Computed values

## Ta6MnAl6 (space group R-3m), tungsten incorporated on the tantalum sublattice (14-fold site), site fraction 1/24
DFT (r2SCAN) results
remark: not the ground state
lattice parameter along the a axis: 5.112 Å
cell parameter along the c axis: 27.33 Å
mean distance between the dopant and the closest atom: 2.472 Å
change in average atomic volume: -0.384 %